the reaction Ni(Me-amd)2* → Ni(Me-amd)* + Me-amd* on Al/Ni-terminated NiAl(110) precovered with 7.3 CH3 per nm² (1.64 nm² cell, Me-amd: N,N'-dimethylacetamidinate) was studied in RPBE//rev-vdW-DF2 (remark: the surface itself rearranges; a bond is so stretched that an adsorbate may be little more than its pieces; the layer rearranges into a higher form than its reference, and a lower one may exist; the reactant is unbound in this method, so this means little; the top lies below the separated reactants or products), where its activation energy (Ea) relative to the adsorbed reactant state equals -0.19 eV.